Task: estimate the MGGAC result for V₂NiS₄ [C2/m, monoclinic] (remark: doubtful: a missing or small moment may come from starting with too little spin, or none).
Answer: computed bandgap 0.0 eV